Within PBEsol on HSE06 geometries, the tungsten interstitial in GaN (charge +1, spin 1/2, about Cs symmetry, nucleus: Ga with 4 N at 1.93 to 1.96 Å, 4.01 Å from the atom with the most spin, mean of 2 alike) (remark: the sign means little, as η is near 1) is found to have a nuclear quadrupole coupling constant (NQCC) of gallium-69 of 9.20 MHz.
Zn on Ga's site next to a vacancy of O in beta-Ga2O3 in C2/m (charge 0, spin 1/2, on the O site with 3 Ga at a mean 1.91 Å and the Ga site with 6 O at a mean 2.00 Å, about C1 symmetry, nucleus: Ga with 3 O at 1.84 to 1.88 Å, with the most spin) was studied in HSE (remark: this charge is never the stable one), where its nuclear quadrupole coupling constant (NQCC) of gallium-69 equals 18.1 MHz, its η equals 0.60, its atomic spin population (Voronoi partitioning) equals 0.473 electrons, its Ns↑ − Ns↓ in the atom's PAW sphere equals 0.128 electrons, its p-projected spin magnetization within the atom's PAW sphere equals 0.122 electrons and its d-projected spin magnetization within the atom's PAW sphere equals 0.006 electrons.